First-principles data

Task: estimate the DFT-PBEsol result for Mg4CdSnS6 (space group No. 10).
Answer: transverse speed of sound in a polycrystal 3.357 km/s and elastic Debye temperature 416.9 K

Task: estimate the HISS result for β-Al2TiO5 (space group Cmcm).
Answer: transverse speed of sound in a polycrystal 5.423 km/s and elastic Debye temperature 835.4 K

Q: What does DFT-PBEsol give for Mn2Ni3Au3 (space group Pmmm)?
A: The transverse speed of sound in a polycrystal is 2.300 km/s and the elastic Debye temperature is 322.1 K.

Task: estimate the DFT-PBEsol result for LiSb3O4Br2 (space group No. 38).
Answer: transverse speed of sound in a polycrystal 2.232 km/s and elastic Debye temperature 286.7 K

Task: estimate the PET-OMAD-S (machine-learned potential) result for Li2Ba2AsBi (space group No. 40).
Answer: transverse speed of sound in a polycrystal 2.090 km/s and elastic Debye temperature 222.7 K

Q: What does PET-OMat-S (machine-learned potential) give for Cd2Hg2SeTe3 (space group No. 8)?
A: The transverse speed of sound in a polycrystal is 1.435 km/s and the elastic Debye temperature is 146.5 K.

Q: What does DFT-PBEsol give for ScYSe3 (space group No. 11)?
A: The transverse speed of sound in a polycrystal is 2.160 km/s and the elastic Debye temperature is 241.8 K.

Q: What does DFT (r2SCAN) give for Mg2PtO4 (space group Cmmm)?
A: The transverse speed of sound in a polycrystal is 3.342 km/s and the elastic Debye temperature is 496.4 K.

Task: estimate the SevenNet-0 (machine-learned potential) result for BaSrZrTaO6 (space group P42/mmc).
Answer: transverse speed of sound in a polycrystal 3.190 km/s and elastic Debye temperature 435.9 K

Task: estimate the Stillinger-Weber (force field) result for Cd2Zn2Hg2S3Se3 (space group No. 1) (P1 ordered phase, 75% dissimilar pairs).
Answer: transverse speed of sound in a polycrystal 2.183 km/s and elastic Debye temperature 249.7 K

Task: estimate the DFT-PBEsol result for SbGaO3 (space group No. 8).
Answer: transverse speed of sound in a polycrystal 2.582 km/s and elastic Debye temperature 365.2 K

Q: What does MACE-MPA-0 (machine-learned potential) give for HfTiZr2O2 (space group No. 1)?
A: The transverse speed of sound in a polycrystal is 2.999 km/s and the elastic Debye temperature is 405.3 K.

When CuInS2 (chalcopyrite, I-42d) is measured, the Debye temperature is 264 K.
Task: estimate the MACE-MPA-0 (machine-learned potential) result for CuInS2 (space group No. 39).
Answer: transverse speed of sound in a polycrystal 2.134 km/s and elastic Debye temperature 254.9 K

Q: What does DFT (r2SCAN) give for Ni8Zn (space group I4/mmm)?
A: The transverse speed of sound in a polycrystal is 3.209 km/s and the elastic Debye temperature is 483.8 K.

Q: What does DFT (r2SCAN) give for Ga4AlBN6 (space group No. 146)?
A: The transverse speed of sound in a polycrystal is 4.922 km/s and the elastic Debye temperature is 749.8 K.

Task: estimate the PET-OMat-S (machine-learned potential) result for Ga2AlTe4 (space group No. 39).
Answer: transverse speed of sound in a polycrystal 1.446 km/s and elastic Debye temperature 149.2 K